DFT results

- gaseous RuCl3, name: ruthenium trichloride: ωB97M-V//ωB97X-D3(BJ) Ru 4d contribution to the orbital occupied by the extra electron at the optimized anion geometry 84 %, Ru 5s contribution to the orbital occupied by the extra electron at the optimized anion geometry 11 %, Cl 3p contribution to the orbital occupied by the extra electron at the optimized anion geometry 5 %, r_rms (added-electron orbital, anion at its optimized geometry) 1.2 Å
- CH2C(CH)O adsorbed on the Ni (111) facet: rev-vdW-DF2 (remark: this method missed its lab check) E_f [CH4(g)/H2O(g)/H2(g) reference] 3.65 eV
- the gas-phase silylation Co(CH2CHCH2)(CO)3 + Si2H6 → Co(SiH3)(CO)3 + SiH3CH2CHCH2: PBE0-D3(BJ)//ωB97X-D3(BJ) (remark: not checked against measurements; part of the path wasn't followed, so the barrier may be higher) enthalpic barrier at 298 K from infinitely separated reactants along the singlet reaction path 79.5 kJ/mol
- gas-phase reaction Mo(NMe2)4 → MoH(NMe2)3 + MeN=CH2: ωB97M(2)//PBE0-D3(BJ) (remark: not checked against measurements; a ground state's spin is unsure) molar enthalpy of reaction, Δ_rH_m, at 298 K 197.4 kJ/mol
- 3-hexyne adsorbed on amorphous SiO2 with 4.1 F per nm², molecular adsorption, coverage 0.69 nm⁻²: r2SCAN+rVV10 (remark: not checked against measurements; one small patch, and a learned potential made the glass; the surface is metastable, as it has a lower form) adsorption energy E_ads (negative = exothermic) -0.59 eV
- wurtzite GaN (space group P63mc), Si on Ga's site next to a vacancy of Ga, charge -1, spin 1/2, about C1 symmetry, nucleus: Ga with 4 N at 1.92 to 1.96 Å, 1.92 Å from the atom with the most spin, the higher in isotropic coupling's size of 2 such: PBEsol on HSE06 geometries (remark: the isotropic part lacks core polarization) A_iso(⁶⁹Ga) -75.7 MHz, axial hyperfine coupling constant b of ⁶⁹Ga (with A∥ = a + 2b) 1.06 MHz
- amorphous oxide with a metal composition of In:Ga:Zn = 1:1:4, O atom (bonded to 4 Zn; 3.66 Å from the defect) at an O vacancy (charge +2; the missing O was bonded to 1 Ga and 3 Zn; nearest metals Zn at 2.2 Å, Zn at 2.4 Å, Ga at 2.4 Å, Zn at 2.6 Å and Ga at 3.1 Å): LAK on r2SCAN geometries (remark: such values missed their lab check; a learned potential made the glass) C_Q(¹⁷O) 2.91 MHz
- tetragonal BaTiO3, interstitial Zn (Zn_{i}): HSE06 (remark: the perfect host is probably unstable at 0 K; a lower state may be missing; a further charge may be stable; this method missed its lab check) maximum stable charge state, q_max 2 e, lower end of the stable charge-state range 0.00 e